Simulation summary

Within PBEsol ΔSCF on r2SCAN+rVV10 geometries, a surface Cu atom (bonded to 8 Cu, and to Si and I of the adsorbate; 0.1 Å above the adsorbate-free surface's top heavy atom; one of 2 alike) beside reacted SiH2I2 (split into SiH2 (on Cu) and 2 × I (on Cu)) on adsorbate-free Cu(100) (coverage 0.99 per nm²) (remark: its lab check passed, but had no case like this; other products may be lower) is found to have a binding energy of the Cu 2p3/2 photoemission line (zero at the Fermi level, calibrated using one measured line) of 932.88 eV and a Cu 2p3/2 BE shift from the substrate signal of 0.07 eV.